Calculated properties

Y4AuCu2Zn (R-3m); r2SCAN meta-GGA; length of lattice vector a: 4.972 Å; cell parameter along the c axis: 24.51 Å; ρ: 7.072 g cm⁻³; average nearest-neighbor distance: 2.997 Å; separation of the closest pair of atoms: 2.946 Å
NaMo6Se8 (R-3), S(Se) (next to 4 Mo), 1 in 16; r2SCAN meta-GGA; length of lattice vector a: 9.676 Å; cell parameter along the c axis: 11.70 Å; mean dopant-site bond length (CN = 4): 2.510 Å; volume change per atom: -0.315 %
ordered Cd0.2Hg0.6Zn0.2S (Cm); r2SCAN meta-GGA; length of lattice vector a: 7.090 Å; lattice parameter b: 4.094 Å; cell parameter along the c axis: 17.09 Å
FrHO (Cmc21); HSE06 hybrid DFT; length of lattice vector a: 4.501 Å; lattice parameter b: 12.11 Å; cell parameter along the c axis: 4.625 Å